Compound; Case; Method; Remark; Result
(0001) surface of InN, hydrogen-terminated away from the reaction site; reaction SiH2(g) + NH2* → NH(SiH3)* (insertion in a surface bond) at a surface In atom, H coverage of 3/4 monolayer, adjacent In-H group, surface supercell of 1.30 nm²; transition-state theory on rev-vdW-DF2//r2SCAN+rVV10; "not checked against measurements; a higher saddle may lie on the way; the surface rearranged as it relaxed"; "log10 of the rate constant of crossing the barrier in s⁻¹ (from the adsorbed state, 400 °C) -8.0; log10 of the rate constant of crossing the barrier in s⁻¹ (from the adsorbed state, 550 °C) -4.0; log10 of the rate constant of crossing the barrier in s⁻¹ (from the adsorbed state, 700 °C) -1.1"
(010)-oriented β-Ga2O3 with a hydroxylated surface, 5.8 terminal and 5.8 bridge-bonded OH per nm²; "reaction O-Sn(tBu)(NMe2)2* + H2O → O-Sn(tBu)(NMe2)(OH)* + HNMe2 (co-reactant's ligand exchange; following O-H* + Sn(tBu)(NMe2)3 → O-Sn(tBu)(NMe2)2* + HNMe2; the grafted Sn is bonded to one O and one OH of the surface), lateral cell area of 1.37 nm²"; transition-state theory on HSE06-D3(BJ)//r2SCAN+rVV10; "r2SCAN+rVV10 missed its lab check on barriers; a higher saddle may lie on the way; a lower path may exist; the barrier may be largely the molecule's release from another site"; "log10 of the rate constant of crossing the barrier in s⁻¹ (from the adsorbed state, 300 °C) 5.9; log10 of the rate constant of crossing the barrier in s⁻¹ (from the adsorbed state, 400 °C) 7.0"
hydroxylated wurtzite ZnO(10-10), with 3.0 terminal OH, 3.0 bridging OH and 3.0 H2O per nm²; reaction O-H* + SiH(NMe2)3 → O-SiH(NMe2)2* + HNMe2 (first ligand exchange), 1.34 nm² cell; transition-state theory on r2SCAN+rVV10; "this method missed its lab check on barriers; a higher saddle may lie on the way; a lower path may exist"; "log10 of the rate constant of crossing the barrier in s⁻¹ (from the adsorbed state, 100 °C) 7.7; log10 of the rate constant of crossing the barrier in s⁻¹ (from the adsorbed state, 200 °C) 8.8; log10 of the rate constant of crossing the barrier in s⁻¹ (from the adsorbed state, 300 °C) 9.5; log10 of the rate constant of crossing the barrier in s⁻¹ (from the adsorbed state, 400 °C) 10.0"
H:Si(100)-2×1 with both atoms of every dimer singly terminated; reaction Si-H* + SiH2(NMe2)2 → Si-SiH2(NMe2)* + HNMe2 (ligand exchange on a hydrogen-ended surface), lateral cell size 1.18 nm²; transition-state theory on r2SCAN+rVV10; "not checked against measurements; a higher saddle may lie on the way"; "log10 of the rate constant of crossing the barrier in s⁻¹ (from the adsorbed state, 100 °C) -3.1; log10 of the rate constant of crossing the barrier in s⁻¹ (from the adsorbed state, 200 °C) 0.2; log10 of the rate constant of crossing the barrier in s⁻¹ (from the adsorbed state, 300 °C) 2.2; log10 of the rate constant of crossing the barrier in s⁻¹ (from the adsorbed state, 400 °C) 3.7"
hydroxylated rutile SnO2(110), with 4.7 terminal OH and 4.7 bridging OH per nm²; "reaction O-InEt2* + H2O → O-InEt(OH)* + C2H6 (co-reactant's ligand exchange; following O-H* + InEt3 → O-InEt2* + C2H6; the grafted In is bonded to one O and one OH of the surface), 1.29 nm² cell"; transition-state theory on rev-vdW-DF2//r2SCAN+rVV10; "r2SCAN+rVV10 missed its lab check on barriers; a higher saddle may lie on the way; sensitive to the slab's thickness"; "log10 of the rate constant of crossing the barrier in s⁻¹ (from the adsorbed state, 300 °C) 5.5; log10 of the rate constant of crossing the barrier in s⁻¹ (from the adsorbed state, 400 °C) 6.6"
adsorbate-free InP(110); reaction H2O → OH* + H* (dissociative adsorption), lateral cell area of 1.47 nm²; transition-state theory on ωB97M-V//r2SCAN+rVV10; r2SCAN+rVV10 missed its lab check on barriers; log10 of the rate constant of crossing the barrier in s⁻¹ (from the adsorbed state, 400 °C) 2.0
low-cristobalite SiO2(101) carrying 4.9 single (Q³) SiOH groups per 100 Å²; reaction O-H* + AlBr3 → O-AlBr2* + HBr (first ligand exchange), lateral cell size 1.63 nm²; transition-state theory on r2SCAN+rVV10; "this method missed its lab check on barriers; a lower path may exist"; "log10 of the rate constant of crossing the barrier in s⁻¹ (from the adsorbed state, 100 °C) 3.6; log10 of the rate constant of crossing the barrier in s⁻¹ (from the adsorbed state, 200 °C) 5.4; log10 of the rate constant of crossing the barrier in s⁻¹ (from the adsorbed state, 300 °C) 6.5; log10 of the rate constant of crossing the barrier in s⁻¹ (from the adsorbed state, 400 °C) 7.3"
otherwise H-covered GaN(000-1); reaction C2H5* + H* → C2H6(g) (recombinative desorption) at two neighbouring top atoms (N-C2H5 and N-H), H on three top atoms in four, 1.05 nm² cell; transition-state theory on rev-vdW-DF2//r2SCAN+rVV10; "r2SCAN+rVV10 missed its lab check on barriers; a spin crossing wasn't calculated; its electronic state is in doubt"; "log10 of the rate constant of crossing the barrier in s⁻¹ (700 °C) -3.3; log10 of the rate constant of crossing the barrier in s⁻¹ (900 °C) 0.0; log10 of the rate constant of crossing the barrier in s⁻¹ (1100 °C) 2.3"